Simulation summary

- Sr4GeSiB4O14 in P-4: r²SCAN G-modulus 81 GPa, Young's modulus (Y) 202 GPa